DFT results

With r2SCAN+rVV10//rev-vdW-DF2, we obtain for the reaction O2* → 2 O* on Ru(0001) precovered with 2.0 tmm per nm² (1.02 nm² cell, tmm: trimethylenemethane) (remark: the same calculation in rev-vdW-DF2 missed its lab check on clean surfaces' barriers; no saddle, as the path falls straight to the products; the top lies below the separated reactants or products) a peak energy of the proposed pathway relative to the adsorbed products at infinite separation of 3.74 eV. With r2SCAN+rVV10//rev-vdW-DF2, we obtain for the reaction Ni(CO)4* → Ni(CO)3* + CO* on Ni/Si-terminated NiSi(111) precovered with 5.2 Si per nm² (1.16 nm² cell) (remark: the same calculation in rev-vdW-DF2 missed its lab check on clean surfaces' barriers; the barrier may be far too high, as the top wasn't joined to the reactant; no saddle, as the path falls straight to the products) a peak energy of the proposed pathway relative to the adsorbed products at infinite separation of 1.35 eV and an E_max(proposed path) − E(gas-phase reactant) of -0.35 eV. Calculations on SiH4* → SiH3* + H* on Rh(111) precovered with 4.0 Cl/nm² (periodic surface cell of 1.01 square nanometres) with rev-vdW-DF2 (remark: this method missed its lab check on clean surfaces' barriers; an adsorbed state may be short-lived; no saddle was found on the path; further bonds break past the saddle) yield a peak energy of the proposed pathway relative to the adsorbed products at infinite separation of 1.85 eV. With rev-vdW-DF2, we obtain for the reaction CuCl* → Cu* + Cl* on Al-terminated θ-CuAl2(001) precovered with 21.9 Cu per nm² (periodic surface cell of 1.46 square nanometres) (remark: this method missed its lab check on clean surfaces' barriers; the surface itself rearranges; the layer rearranges into a lower form than its reference; the layer has a lower arrangement that the search missed; the layer is metastable; no saddle was found on the path; a reactant or product has no intact minimum; the top lies below the separated reactants or products) a peak energy of the proposed pathway relative to the adsorbed products at infinite separation of -0.11 eV. With rev-vdW-DF2, we obtain for the bond-breaking step MoF6* → MoF5* + F* on fluorine-precovered molybdenum (110), 7.1 F nm⁻² (periodic surface cell of 1.12 square nanometres) (remark: this method missed its lab check on clean surfaces' barriers; the layer rearranges into a higher form than its reference, and a lower one may exist; it may split as it lands; no saddle, as the path falls straight to the products; further bonds break past the saddle; the top lies below the separated reactants or products) a peak energy of the proposed pathway relative to the adsorbed products at infinite separation of 1.60 eV.